DFT results

RPBE//r2SCAN+rVV10 predicts that the reaction Ga(CH3)* + F* + Al(CH3)3(g) → Ga(CH3)2* + AlF(CH3)2(g) at the added Ga atom (originally bonded to 6 F) on GaF3(01-12) with one added GaF3 unit (2.01 nm² cell) (remark: not checked against measurements; a state may be metastable) has a ΔE_rxn for the ligand-uptake step of -1.36 eV.

ωB97M-V//r2SCAN+rVV10 gives the reaction Al(HCOO)2* + F* + HCOOH(g) → Al(HCOO)3* + HF(g) at a top Al atom (originally bonded to 5 F) on glassy AlF3 (1.39 nm² cell) (remark: not checked against measurements; a state may be metastable; one site of one small amorphous model) a ΔE_rxn for the ligand-uptake step of -0.23 eV.

RPBE//r2SCAN+rVV10 gives the reaction Li* + F* + H(Me2amd)(g) → Li(Me2amd)* + HF(g) (Me2amd = N,N'-dimethylacetamidinate) at a top Li atom (originally bonded to 5 F) on LiF(100) (1.18 nm² cell) (remark: not checked against measurements) a ΔE_rxn for the ligand-uptake step of 2.50 eV.

ωB97M-V//r2SCAN+rVV10 gives the reaction Mg* + CH3OH(g) → Mg(OCH3)* + H* (on O) at a top Mg atom (originally bonded to 5 O) on bare MgO(100) (1.41 nm² cell) (remark: not checked against measurements; a state may be metastable) a ΔE_rxn for the ligand-uptake step of 0.48 eV.

ωB97M-V//r2SCAN+rVV10 gives the reaction Zn* + CH3SH(g) → Zn(SCH3)* + H* (on O) at a top Zn atom (originally bonded to 3 O) on clean wurtzite ZnO(10-10) surface (1.34 nm² cell) (remark: not checked against measurements) a ΔE_rxn for the ligand-uptake step of -2.03 eV.

HSE06-D3(BJ)//r2SCAN+rVV10 predicts that the reaction InCl3* + PMe3(g) → InCl3(PMe3)* at a top In atom (originally bonded to 5 O) on clean In2O3(111), bixbyite (D5_3) structure (1.78 nm² cell) (remark: not checked against measurements; a state may be metastable; the last uptake includes an O atom's return to its site) has a ΔE_rxn for the ligand-uptake step of -1.14 eV.

RPBE//r2SCAN+rVV10 gives the reaction Hf(OCH3)* + CH3OH(g) → Hf(OCH3)2* + H* (on O) at a top Hf atom (originally bonded to 5 O) on pristine amorphous HfO2 surface (1.19 nm² cell) (remark: not checked against measurements; a state may be metastable; one patch of a glass that a learned potential made) a ΔE_rxn for the ligand-uptake step of -0.47 eV.

RPBE//r2SCAN+rVV10 gives the reaction La* + CO(g) → La(CO)* at a top La atom (originally bonded to 8 Cl) on (10-10)-oriented LaCl3 surface (1.96 nm² cell) (remark: not checked against measurements) a ΔE_rxn for the ligand-uptake step of -0.14 eV.

r2SCAN+rVV10 predicts that the reaction Cu(CH3CN)* + CH3CN(g) → Cu(CH3CN)2* at a top Cu atom (originally bonded to 4 Cl) on (001)-oriented CuCl2 surface (1.67 nm² cell) (remark: not checked against measurements; a lower magnetic state may exist; a state may be metastable; another spin state is close in energy; includes a change of distant moments) has a ΔE_rxn for the ligand-uptake step of -0.68 eV.

ωB97M-V//r2SCAN+rVV10 predicts that the reaction Co(py)* + pyridine(g) → Co(py)2* (py = pyridine) at a top Co atom (originally bonded to 5 Cl) on CoCl2(10-14) (1.49 nm² cell) (remark: not checked against measurements) has a ΔE_rxn for the ligand-uptake step of -0.37 eV.

ωB97M-V//r2SCAN+rVV10 gives the reaction Sc(CH3)* + F* + CH4(g) → Sc(CH3)2* + HF(g) at a top Sc atom (originally bonded to 5 F) on ScF3(100) at its fivefold site (1.62 nm² cell) (remark: not checked against measurements; a state may be metastable) a ΔE_rxn for the ligand-uptake step of 3.39 eV.

ωB97M-V//r2SCAN+rVV10 gives the reaction Al(acac)* + F* + Sn(acac)2(g) → Al(acac)2* + SnF(acac)(g) at a top Al atom (originally bonded to 3 F and 3 O) on fluorinated alpha-Al2O3(0001), 10.2 F/nm² (in a rebuilt form of the surface, 1.37 nm² cell) (remark: not checked against measurements; crowded by its periodic images; the starting site has a lower form; the surface has many rebuilt forms, and lower ones may exist) a ΔE_rxn for the ligand-uptake step of -0.86 eV.

HSE06-D3(BJ)//r2SCAN+rVV10 predicts that the reaction Hf* + F* + Hhfac(g) → Hf(hfac)* + HF(g) at a top Hf atom (originally bonded to 6 F) on glassy HfF4 (1.39 nm² cell) (remark: not checked against measurements; one site of one small amorphous model) has a ΔE_rxn for the ligand-uptake step of -0.61 eV.

rev-vdW-DF2//r2SCAN+rVV10 predicts that the reaction Ga* + F* + H2(g) → GaH* + HF(g) at a top Ga atom (originally bonded to 3 F and 2 O) on fluorinated β-Ga2O3(010) with 11.6 F/nm² (1.37 nm² cell) (remark: not checked against measurements; a state may be metastable; the surface is metastable, as it has a lower form) has a ΔE_rxn for the ligand-uptake step of 0.60 eV.

RPBE//r2SCAN+rVV10 predicts that the reaction Sc(HCOO)* + HCOOH(g) → Sc(HCOO)2* + H* (on O) at a top Sc atom (originally bonded to 5 O) on clean Sc2O3(111), bixbyite (D5_3) structure (1.67 nm² cell) (remark: not checked against measurements; a state may be metastable) has a ΔE_rxn for the ligand-uptake step of -0.51 eV.

ωB97M-V//r2SCAN+rVV10 predicts that the reaction Ni* + Cl* + CH3OH(g) → Ni(OCH3)* + HCl(g) at a top Ni atom (originally bonded to 5 Cl) on (10-14)-oriented NiCl2 surface (1.44 nm² cell) (remark: not checked against measurements) has a ΔE_rxn for the ligand-uptake step of 0.29 eV.

r2SCAN+rVV10 predicts that the reaction ZrCl2* + F* + HCl(g) → ZrCl3* + HF(g) at a top Zr atom (originally bonded to already come out onto the surface, 6.4 Å from its site, and has 6 F) on fluorinated m-ZrO2(-111) with 18.0 F/nm² (in a rebuilt form of the surface, 1.33 nm² cell) (remark: not checked against measurements; the surface has many rebuilt forms, and lower ones may exist; the surface is metastable, as it has a lower form) has a ΔE_rxn for the ligand-uptake step of 0.25 eV.

rev-vdW-DF2//r2SCAN+rVV10 gives the reaction Pb* + F* + Hhfac(g) → Pb(hfac)* + HF(g) at a top Pb atom (originally bonded to 7 F) on β-PbF2(111) surface (1.35 nm² cell) (remark: not checked against measurements) a ΔE_rxn for the ligand-uptake step of 0.05 eV.

r2SCAN+rVV10 gives the reaction Ti(acac)2* + F* + Sn(acac)2(g) → Ti(acac)3* + SnF(acac)(g) at a top Ti atom (originally bonded to 4 O and 2 F) on fluorinated anatase TiO2(101) at 10.3 F/nm² (1.16 nm² cell) (remark: not checked against measurements; a state may be metastable; crowded by its periodic images) a ΔE_rxn for the ligand-uptake step of 0.56 eV.

HSE06-D3(BJ)//r2SCAN+rVV10 predicts that the reaction Zn* + F* + SiCl4(g) → ZnCl* + SiFCl3(g) at the added Zn atom (originally bonded to 5 F) on ZnF2(110) with one added ZnF2 unit (1.65 nm² cell) (remark: not checked against measurements) has a ΔE_rxn for the ligand-uptake step of -0.96 eV.

rev-vdW-DF2//r2SCAN+rVV10 predicts that the reaction La(OCH3)2* + F* + CH3OH(g) → La(OCH3)3* + HF(g) at a top La atom (originally bonded to 9 F) on LaF3(0001) (1.33 nm² cell) (remark: not checked against measurements) has a ΔE_rxn for the ligand-uptake step of 0.60 eV.

ωB97M-V//r2SCAN+rVV10 predicts that the reaction Zn(CH3CN)* + CH3CN(g) → Zn(CH3CN)2* at a top Zn atom (originally bonded to 4 Cl) on δ-ZnCl2(100) surface (1.82 nm² cell) (remark: not checked against measurements; a state may be metastable) has a ΔE_rxn for the ligand-uptake step of -0.47 eV.

HSE06-D3(BJ)//r2SCAN+rVV10 gives the reaction Sn* + F* + SiH4(g) → SnH* + SiH3F(g) at a top Sn atom (originally bonded to 6 F) on SnF4(001) (1.65 nm² cell) (remark: not checked against measurements; a state may be metastable) a ΔE_rxn for the ligand-uptake step of -1.06 eV.

ωB97M-V//r2SCAN+rVV10 gives the reaction La* + HCOOH(g) → La(HCOO)* + H* (on O) at a top La atom (originally bonded to 6 O) on clean hexagonal La2O3(0001) surface (1.20 nm² cell) (remark: not checked against measurements) a ΔE_rxn for the ligand-uptake step of -1.97 eV.

ωB97M-V//r2SCAN+rVV10 predicts that the reaction Zr(acac)* + F* + Sn(acac)2(g) → Zr(acac)2* + SnF(acac)(g) at a top Zr atom (originally bonded to 6 F) on β-ZrF4(100) surface (1.54 nm² cell) (remark: not checked against measurements; crowded by its periodic images) has a ΔE_rxn for the ligand-uptake step of -0.66 eV.

RPBE//r2SCAN+rVV10 gives the reaction Y(CH3)2* + F* + CH4(g) → Y(CH3)3* + HF(g) at a top Y atom (originally bonded to 8 F) on (010)-oriented YF3 surface (1.66 nm² cell) (remark: not checked against measurements) a ΔE_rxn for the ligand-uptake step of 4.20 eV.

rev-vdW-DF2//r2SCAN+rVV10 predicts that the reaction Cd* + F* + SiCl4(g) → CdCl* + SiFCl3(g) at a top Cd atom (originally bonded to 7 F) on (111)-oriented CdF2 surface (1.50 nm² cell) (remark: not checked against measurements) has a ΔE_rxn for the ligand-uptake step of -1.21 eV.

ωB97M-V//r2SCAN+rVV10 gives the reaction Ga* + F* + Hacac(g) → Ga(acac)* + HF(g) at a top Ga atom (originally bonded to 3 N and 3 F) on GaN(0001), with three F for every four top Ga atoms (1.40 nm² cell) (remark: not checked against measurements; the polar slab has an unscreened field) a ΔE_rxn for the ligand-uptake step of -1.75 eV.

RPBE//r2SCAN+rVV10 predicts that the reaction CoCl2* + TMEDA(g) → CoCl2(TMEDA)* (TMEDA = tetramethylethylenediamine) at the added Co atom (originally bonded to 3 Co) on Co(0001) with one atom added on the surface (1.31 nm² cell) (remark: not checked against measurements; a ligand lies nearer to the terrace than to the adatom; a state may be metastable) has a ΔE_rxn for the ligand-uptake step of -0.37 eV.

HSE06-D3(BJ)//r2SCAN+rVV10 gives the reaction Sn* + CH3COOH(g) → Sn(CH3COO)* + H* (on O) at a top Sn atom (originally bonded to 5 O) on uncovered (110) surface of SnO2 in the rutile structure (1.29 nm² cell) (remark: not checked against measurements; sensitive to the slab's thickness) a ΔE_rxn for the ligand-uptake step of -3.07 eV.

HSE06-D3(BJ)//r2SCAN+rVV10 gives the reaction Mg(NH3)* + NH3(g) → Mg(NH3)2* at a top Mg atom (originally bonded to 5 F) on (110)-oriented MgF2 surface (1.58 nm² cell) (remark: not checked against measurements; a state may be metastable) a ΔE_rxn for the ligand-uptake step of -0.03 eV.

ωB97M-V//r2SCAN+rVV10 gives the reaction HfCl* + F* + HCl(g) → HfCl2* + HF(g) at a top Hf atom (originally bonded to 6 F) on glassy HfOF2 (1.39 nm² cell) (remark: not checked against measurements; one site of one small amorphous model) a ΔE_rxn for the ligand-uptake step of 0.12 eV.